amorphous In-Ga-Zn-O (In:Ga:Zn = 3:1:1), In atom (bonded to 6 O at 2.16 to 2.34 Å), defect-free, melt-quenched sample 6; LAK on r2SCAN geometries (remark: such values missed their lab check, which had only other elements; a learned potential made the glass; the sign means little, as η is near 1); quadrupole coupling constant C_Q of ¹¹⁵In 104 MHz
NbAl3 (I4/mmm), Cl at a vacancy trap on the Nb sublattice; RPBE on rescaled r2SCAN geometries (remark: not checked against measurements); log10 of the vacancy concentration per host atom required to trap 50% of the Cl at 100 °C -60.1; log10 of the vacancy concentration per host atom required to trap 50% of the Cl at 400 °C -33.3; log10 of the vacancy concentration per host atom required to trap 50% of the Cl at 800 °C -20.9
thermal ALD of Pt on Pt(111) from Pt(CH3)3Cp, then O2, then CH3OH, doses: 10 Pa for 2 s then 100 Pa for 10 s then 100 Pa for 10 s, with 5 s purges; a mean-field microkinetic model on optB88-vdW//rev-vdW-DF2 (worse than guessing on published processes) (remark: this model missed its lab check; depends on steps whose barriers are unknown; the precursor already loosens a ligand as it lands; the model has no sink for the precursor's carbon, so any that stays limits growth; no sign that the precursor is stable); upper bound of the ALD temperature window, 50–400 °C scan 400 °C
Co_4 cluster on the clean IrO2(110) surface, most stable 3D or vertical isomer; r2SCAN+rVV10 (remark: the thin slab distorts); closest Co···Co contact within the cluster 2.22 Å; distance to the nearest surface O atom 1.86 Å; total Bader charge of the cluster 2.07 e; cluster net spin magnetic moment from Hirshfeld analysis 8.9 μ_B; adhesion energy relative to the free cluster frozen in its supported geometry (positive = bound) 10.15 eV